Simulation summary

Crystal & Space group & Theory & Absorption of a small sphere in water (400 to 700 nm) [μm²/μm³] & Absorption of a small sphere in water (700 to 1350 nm) [μm²/μm³] \\
\hline
orthorhombic ZrTa3Ni2 & Fmm2 & DFT-r2SCAN & 14 & 3.7 \\